First-principles data

Formula, Space group, Theory, Remark, Result
EuF5Ni, C2/c, r²SCAN+U, -, mean Bader charge (Eu) 2.30 e; mean Bader charge (Ni) 1.53 e; mean Bader charge (F) -0.77 e
AlFe2Y, Pmma, r2SCAN meta-GGA, -, states at the Fermi level per eV per atom of its element (Y 4d) 0.50; states at the Fermi level per eV per atom of its element (Fe 3d) 0.45; states at the Fermi level per eV per atom of its element (Al 3p) 0.28
B2F10HPr, P21/m, r2SCAN meta-GGA, -, electron mass (along b) 1.6 m_e; electron mass (at 3° from [101]) 9.0 m_e; electron mass (at 16° from [10−1]) 22 m_e
AgIn3Rh2Y3, P-62m, r2SCAN meta-GGA, -, interband ε2 (3 eV) 12; interband ε2 (5 eV) 5.2
BaMnS3, C2/c, r²SCAN shifted to the HSE06 gap, -, refractive index at 589 nm (perpendicular to the bc plane) 3.34; refractive index at 589 nm (along b) 3.39; refractive index at 589 nm (along c) 4.22
As3Ca6Sb, Cmc21, r²SCAN+rVV10 shifted to the HSE06 gap, -, theoretical onset above band gap 0.13 eV; onset of direct absorption at 10 per μm 1.93 eV; direct absorption at 589 nm 16 per μm; efficiency of an ideal solar cell 0.5 μm thick by direct absorption 29.0 %
Au4Pd3Zn2, C2/m, r2SCAN meta-GGA, -, colour CIELAB (L*) 81; colour CIELAB (a*) 1; colour CIELAB (b*) 5; colour CIELAB (C*) 5
Zr2PdAs2, P63/mmc, r2SCAN meta-GGA, -, volume 18.9 Å³/atom
BiTi8, I4/mmm, r2SCAN meta-GGA, -, mean Bader basin volume (Ti) 16.4 Å³; mean Bader basin volume (Bi) 30.4 Å³
Cu3Mg2P, P63/mmc, r2SCAN meta-GGA, -, states at the Fermi level per eV per atom of its element (Cu 3d) 0.053; states at the Fermi level per eV per atom of its element (P 3p) 0.17
F6RaRu, R-3m, r2SCAN meta-GGA, -, mean Bader charge (Ra) 1.82 e; mean Bader charge (Ru) 2.20 e; mean Bader charge (F) -0.67 e
Ag2GeInSr, Imm2, r2SCAN meta-GGA, "metallic, and in good metals electrons carry most of the heat", bulk over shear modulus 2.36; longitudinal sound speed 3.66 km/s; transverse sound speed 1.91 km/s; mean sound speed 2.13 km/s; Debye temperature 222 K; minimum lattice thermal conductivity 0.51 W/(m K)
CePu3Rb3S8, R-3m, r²SCAN+rVV10, -, states at the Fermi level 0.88 per eV per atom
Pd2RuY4, R-3m, r2SCAN meta-GGA, -, elastic constant (C11) 125 GPa; elastic constant (C12) 54.4 GPa; elastic constant (C13) 61.3 GPa; elastic constant (C33) 105 GPa; elastic constant (C44) 46.6 GPa; elastic constant (C14) 16.9 GPa
NiP3, Im-3, r2SCAN meta-GGA, -, reflectance (450 nm) 51 %; reflectance (550 nm) 52 %; reflectance (633 nm) 45 %; reflectance (650 nm) 44 %
Al4BaSe7, Pc, r²SCAN+rVV10, -, electron density of states mass 0.57 m_e; effective density of conduction states at 300 K 1.1e+19 per cm³; distance to the next conduction band 0.09 eV; hole mass 2.3 m_e; hole density of states mass 2.4 m_e; effective density of valence states at 300 K 9.1e+19 per cm³